Cs₄AuIBrCl in P2/m
functional: DFT (r2SCAN)
highest zone-centre vibration of the computed cell: 104.7 cm⁻¹
energy of mixing from Cs4AuBr2Cl and Cs4AuI2Cl in the P2/m structure: 0.073 meV/atom

ordered Mg₀.₅Zn₀.₅Te in P4̄m2
functional: DFT-PBEsol
highest zone-centre vibration of the computed cell: 273.8 cm⁻¹
energy of mixing from ZnTe and MgTe in the F-43m structure: 19.21 meV/atom

Ba₄Zn₂As₃P in Cm
functional: DFT (r2SCAN)
highest zone-centre vibration of the computed cell: 246.2 cm⁻¹
energy of mixing from Ba2ZnAs2 and Ba2ZnP2 in the Ibam structure: 1.507 meV/atom

Ca₆Se₃S₂ in C2/m
functional: DFT (r2SCAN)
highest zone-centre vibration of the computed cell: 253.9 cm⁻¹
energy of mixing from Ca6S5 and Ca6Se5 in the C2/m structure: 6.470 meV/atom

SnPbSSe in Cm
functional: DFT (r2SCAN)
remark: doubtful: the cells may differ in a second way, such as a distortion that only some of them made, so their differences needn't come from the stated change
highest zone-centre vibration of the computed cell: 207.8 cm⁻¹

strontium plumbate in I4/mcm
functional: hybrid DFT (HSE06)
highest zone-centre vibration of the computed cell: 680.3 cm⁻¹

Mg₃BeTe₄ in P4̄3m
functional: DFT (r2SCAN)
highest zone-centre vibration of the computed cell: 391.3 cm⁻¹
energy of mixing from BeTe and MgTe in the F-43m structure: 41.50 meV/atom

Ga₄SeS₃Te₂ in Cm
functional: DFT (r2SCAN)
highest zone-centre vibration of the computed cell: 369.4 cm⁻¹
energy of mixing from Ga2Se2Te and Ga2S2Te in the I41md structure: 0.772 meV/atom

ordered Sn₀.₂Si₀.₂Ge₀.₆ in C2/m
functional: DFT (r2SCAN)
highest zone-centre vibration of the computed cell: 444.3 cm⁻¹
energy of mixing from SnSi4 and SnGe4 in the C2/m structure: 0.669 meV/atom

AsO2 in P21
functional: r²SCAN+D3(BJ)
highest zone-centre vibration of the computed cell: 848.2 cm⁻¹

calcium ferrite-type strontium scandate
functional: DFT-PBEsol
highest zone-centre vibration of the computed cell: 630.8 cm⁻¹

Y₄ZrTa₃As₄ in C2/m
functional: DFT (r2SCAN)
highest zone-centre vibration of the computed cell: 247.6 cm⁻¹

CaPb₄Se₃S₂ in Cm
functional: DFT (r2SCAN)
highest zone-centre vibration of the computed cell: 205.0 cm⁻¹
energy of mixing from CaPb4S5 and CaPb4Se5 in the I4/m structure: 7.012 meV/atom

Fr2RbBiH6 in Fm-3m
functional: hybrid DFT (HSE06)
highest zone-centre vibration of the computed cell: 1215 cm⁻¹

K₂GeAs₂ in Ibam
functional: rev-vdW-DF2
highest zone-centre vibration of the computed cell: 253.1 cm⁻¹

KTlIn2F4 in Pm
functional: PET-MAD-S 1.6 (machine-learned potential)
highest zone-centre vibration of the computed cell: 284.9 cm⁻¹